Calculated properties

MgScNi₄ (space group F-43m), Mg_{Ni}× center, supercell of 24 atoms; HSE06; density of states within about 0.4 eV of the Fermi energy: 0.397 states/eV per atom